A sheet of Ag2BrI was studied in HSE06@PBE, where its calculated band gap equals 2.7 eV.

Within PBEsol+DMFT, WCo in Pmma is found to have a calculated band gap of 0.0 eV.

ZrTaSiGe3 in Pmm2 (1 + 1 superlattice) was studied in DFT-r2SCAN, where its calculated band gap equals 0.0 eV.

CsHTe in P21/m was studied in r²SCANh, where its calculated band gap equals 3.5 eV.

Within DFT (LDA), Nb3Co in Pm-3n is found to have a calculated band gap of 0.0 eV.

Within HISS, a two-dimensional structure of Mg2Ga2S5 (two layers, parallel, S over S) is found to have a calculated band gap of 3.0 eV.

Within PBEsol+D3, KRbCu2C4 in P4/mmm (1 + 1 superlattice) is found to have a calculated band gap of 1.8 eV.

Within DFT-HSE06, D022 TiAl3 in I4/mmm is found to have a calculated band gap of 0.0 eV. Measurements on TiAl3 (phase not stated) find a band gap of 0 eV (metallic, no gap).